compound & space group & case & method & remark & result \\
\hline
CN2O2Tm2 & P-3m1 & hole carriers & r2SCAN + SOC & - & Seebeck coefficient at 300 K and a carrier concentration of 1e+18 cm⁻³ 721 μV/K; Seebeck coefficient at 300 K and a carrier concentration of 1e+19 cm⁻³ 523 μV/K; Seebeck coefficient at 300 K and a carrier concentration of 1e+20 cm⁻³ 324 μV/K; Seebeck coefficient at 300 K and a carrier concentration of 1e+21 cm⁻³ 135 μV/K \\
W3Se2S4 & P3m1 & holes & HSE06 + SOC & - & Seebeck coefficient at 300 K and a carrier concentration of 1e+18 cm⁻³ 430 μV/K; Seebeck coefficient at 300 K and a carrier concentration of 1e+19 cm⁻³ 232 μV/K; Seebeck coefficient at 300 K and a carrier concentration of 1e+20 cm⁻³ 58 μV/K; Seebeck coefficient at 300 K and a carrier concentration of 1e+21 cm⁻³ 26 μV/K \\
SbO(PO4) & C2/c & electrons & r2SCAN + SOC & - & Seebeck coefficient at 300 K and a carrier concentration of 1e+18 cm⁻³ -434 μV/K; Seebeck coefficient at 300 K and a carrier concentration of 1e+19 cm⁻³ -242 μV/K; Seebeck coefficient at 300 K and a carrier concentration of 1e+20 cm⁻³ -85 μV/K; Seebeck coefficient at 300 K and a carrier concentration of 1e+21 cm⁻³ -22 μV/K \\
thortveitite-type dicalcium diarsenate & - & n-type carriers & HSE06 + SOC & - & Seebeck coefficient at 300 K and a carrier concentration of 1e+18 cm⁻³ -407 μV/K; Seebeck coefficient at 300 K and a carrier concentration of 1e+19 cm⁻³ -216 μV/K; Seebeck coefficient at 300 K and a carrier concentration of 1e+20 cm⁻³ -70 μV/K \\
AgBiS3Sn & P21/m & hole carriers & r2SCAN + SOC & The undoped crystal's own electrons and holes change the coefficient by 10 μV/K or more up to 10¹⁸ per cm³ at 900 K, and the second set's often at heavier doping and lower temperature too. Those values hang on the gap, and on giving electrons and holes the same relaxation time. r2SCAN usually makes a gap too narrow. HSE06 gives these bands a gap of 1.23 eV & Seebeck coefficient at 300 K and a carrier concentration of 1e+18 cm⁻³ 510 μV/K; Seebeck coefficient at 300 K and a carrier concentration of 1e+19 cm⁻³ 315 μV/K; Seebeck coefficient at 300 K and a carrier concentration of 1e+20 cm⁻³ 142 μV/K; Seebeck coefficient at 300 K and a carrier concentration of 1e+21 cm⁻³ 44 μV/K \\
CoSc7Cl12 & R-3 & holes & r2SCAN + SOC & The undoped crystal's own electrons and holes change the coefficient by 10 μV/K or more up to 10¹⁹ per cm³ at 300 K, up to 10²¹ at 600 K and up to 10²¹ at 900 K, and the second set's often at heavier doping and lower temperature too. Those values hang on the gap, and on giving electrons and holes the same relaxation time. r2SCAN usually makes a gap too narrow. HSE06 gives these bands a gap of 0.65 eV & Seebeck coefficient at 300 K and a carrier concentration of 1e+18 cm⁻³ 356 μV/K; Seebeck coefficient at 300 K and a carrier concentration of 1e+19 cm⁻³ 393 μV/K; Seebeck coefficient at 300 K and a carrier concentration of 1e+20 cm⁻³ 329 μV/K; Seebeck coefficient at 300 K and a carrier concentration of 1e+21 cm⁻³ 140 μV/K \\
NaBaIrH6 & F-43m & electrons & r2SCAN + SOC & - & Seebeck coefficient at 300 K and a carrier concentration of 1e+18 cm⁻³ -538 μV/K; Seebeck coefficient at 300 K and a carrier concentration of 1e+19 cm⁻³ -341 μV/K; Seebeck coefficient at 300 K and a carrier concentration of 1e+20 cm⁻³ -157 μV/K; Seebeck coefficient at 300 K and a carrier concentration of 1e+21 cm⁻³ -43 μV/K \\
ScSb3Te6 & R-3m & electrons & HSE06 + SOC & - & Seebeck coefficient at 300 K and a carrier concentration of 1e+18 cm⁻³ -500 μV/K; Seebeck coefficient at 300 K and a carrier concentration of 1e+19 cm⁻³ -305 μV/K; Seebeck coefficient at 300 K and a carrier concentration of 1e+20 cm⁻³ -129 μV/K; Seebeck coefficient at 300 K and a carrier concentration of 1e+21 cm⁻³ -40 μV/K \\
CaBiO3 & R3 & holes & HSE06 + SOC & - & Seebeck coefficient at 300 K and a carrier concentration of 1e+18 cm⁻³ 678 μV/K; Seebeck coefficient at 300 K and a carrier concentration of 1e+19 cm⁻³ 479 μV/K; Seebeck coefficient at 300 K and a carrier concentration of 1e+20 cm⁻³ 283 μV/K; Seebeck coefficient at 300 K and a carrier concentration of 1e+21 cm⁻³ 103 μV/K \\
NbBO4 & I41/amd & electrons & HSE06 + SOC & - & Seebeck coefficient at 300 K and a carrier concentration of 1e+18 cm⁻³ -760 μV/K; Seebeck coefficient at 300 K and a carrier concentration of 1e+19 cm⁻³ -561 μV/K; Seebeck coefficient at 300 K and a carrier concentration of 1e+20 cm⁻³ -363 μV/K; Seebeck coefficient at 300 K and a carrier concentration of 1e+21 cm⁻³ -171 μV/K \\
yttrium oxide carbodiimide & P63/mmc & n-type carriers & HSE06 + SOC & - & Seebeck coefficient at 300 K and a carrier concentration of 1e+18 cm⁻³ -470 μV/K; Seebeck coefficient at 300 K and a carrier concentration of 1e+19 cm⁻³ -275 μV/K; Seebeck coefficient at 300 K and a carrier concentration of 1e+20 cm⁻³ -108 μV/K; Seebeck coefficient at 300 K and a carrier concentration of 1e+21 cm⁻³ -31 μV/K \\
RbZn(HSeO3)2Br & P2/c & holes & HSE06 + SOC & - & Seebeck coefficient at 300 K and a carrier concentration of 1e+18 cm⁻³ 670 μV/K; Seebeck coefficient at 300 K and a carrier concentration of 1e+19 cm⁻³ 472 μV/K; Seebeck coefficient at 300 K and a carrier concentration of 1e+20 cm⁻³ 277 μV/K; Seebeck coefficient at 300 K and a carrier concentration of 1e+21 cm⁻³ 94 μV/K \\
O7P2PdSr & Imma & hole carriers & r2SCAN + SOC & The undoped crystal's own electrons and holes change the coefficient by 10 μV/K or more up to 10¹⁹ per cm³ at 900 K, and the second set's often at heavier doping and lower temperature too. Those values hang on the gap, and on giving electrons and holes the same relaxation time. r2SCAN usually makes a gap too narrow. HSE06 gives these bands a gap of 2.55 eV & Seebeck coefficient at 300 K and a carrier concentration of 1e+18 cm⁻³ 666 μV/K; Seebeck coefficient at 300 K and a carrier concentration of 1e+19 cm⁻³ 468 μV/K; Seebeck coefficient at 300 K and a carrier concentration of 1e+20 cm⁻³ 267 μV/K; Seebeck coefficient at 300 K and a carrier concentration of 1e+21 cm⁻³ 52 μV/K \\
scandium dihydrogen phosphate & R3c & hole carriers & r2SCAN + SOC & The holes are so heavy that they may hop rather than move in bands, which the calculation assumes & Seebeck coefficient at 300 K and a carrier concentration of 1e+18 cm⁻³ 709 μV/K; Seebeck coefficient at 300 K and a carrier concentration of 1e+19 cm⁻³ 511 μV/K; Seebeck coefficient at 300 K and a carrier concentration of 1e+20 cm⁻³ 314 μV/K; Seebeck coefficient at 300 K and a carrier concentration of 1e+21 cm⁻³ 123 μV/K \\
O16P3VZn6 & P1 & hole carriers & r2SCAN + SOC & The holes are so heavy that they may hop rather than move in bands, which the calculation assumes & Seebeck coefficient at 300 K and a carrier concentration of 1e+18 cm⁻³ 713 μV/K; Seebeck coefficient at 300 K and a carrier concentration of 1e+19 cm⁻³ 515 μV/K; Seebeck coefficient at 300 K and a carrier concentration of 1e+20 cm⁻³ 318 μV/K; Seebeck coefficient at 300 K and a carrier concentration of 1e+21 cm⁻³ 130 μV/K \\
CsHO7S2 & P-1 & n-type carriers & r2SCAN + SOC & - & Seebeck coefficient at 300 K and a carrier concentration of 1e+18 cm⁻³ -425 μV/K; Seebeck coefficient at 300 K and a carrier concentration of 1e+19 cm⁻³ -233 μV/K; Seebeck coefficient at 300 K and a carrier concentration of 1e+20 cm⁻³ -79 μV/K \\